When Ba2TiSnO6 in No. 123 (ε = +1.5% along [001], all other strain components zero) is calculated with rigid-ion Morse (force field), the elastic strain energy is 2.271 meV/atom and the σ (uniaxial, tension positive) is 3.518 GPa.
When MgZn2O3 in P3m1 (+2.4% uniaxial strain along [11-20]) is calculated with DFT-r2SCAN, the elastic strain energy is 2.571 meV/atom and the σ (uniaxial, tension positive) is 2.892 GPa.
We ran SevenNet-l3i5+D3(BJ) (machine-learned potential) on GaB4As3PSb in No. 1 (ε_biax = -2% in the (100) plane) and found that its elastic strain energy is 8.588 meV/atom and its direction-averaged in-plane stress σip (positive for tension) is -4.641 GPa.
When ordered Ge1.5Si1.5C in No. 6 (ε_biax = +1.5% in the (001) plane) is calculated with PET-MAD-S 1.6 (machine-learned potential), the elastic strain energy is 5.375 meV/atom and the direction-averaged in-plane stress σip (positive for tension) is 3.473 GPa.
When metacinnabar (HgS) (ε_[111] = -2.4%, uniaxial) is calculated with r2SCAN-L, the elastic strain energy is 2.519 meV/atom and the σ (uniaxial, tension positive) is -1.204 GPa.
When MgCo6GaC2 in No. 225 (ε_[111] = -1.5%, uniaxial) is calculated with PET-OMat-S (machine-learned potential), the elastic strain energy is 1.732 meV/atom and the σ (uniaxial, tension positive) is -3.491 GPa.
When Mo3SSe5 in No. 8 (ε_biax = +0.75% in the (001) plane) is calculated with MACE-MPA-0+D3(BJ) (machine-learned potential), the elastic strain energy is 0.964 meV/atom and the direction-averaged in-plane stress σip (positive for tension) is 1.021 GPa.
When TiSi2O6 in C2 (+3.6% shear strain between [001] and [010]) is calculated with MACE-MPA-0 (machine-learned potential), the elastic strain energy is 1.672 meV/atom and the tangential stress is 0.971 GPa.